[r2SCAN] protactinium metal (101) [I4/mmm], Pa termination above Pa: vertical relaxation of surface protactinium (negative towards the centre of the slab) = -0.10 Å
[r2SCAN] CsSbO2 (010) [C2/c], Cs termination above Sb: vertical relaxation of surface cesium (negative towards the centre of the slab) = -0.07 Å
[r2SCAN] Ba2Pd3AgIn4 (112) [P-4m2], PdIn termination above Ba2PdAgIn2: vertical relaxation of surface indium (negative towards the centre of the slab) = -0.06 Å, vertical relaxation of surface palladium (negative towards the centre of the slab) = -0.61 Å
[r2SCAN] MnP-type platinum monogermanide (101) [Pnma], Ge termination above Ge and 2 Pt: vertical relaxation of surface germanium (negative towards the centre of the slab) = -0.12 Å